First-principles data

crystal, space group, theory, incompressibility [GPa]
Na3Ba3SbBi2, P-62m, r2SCAN meta-GGA, 26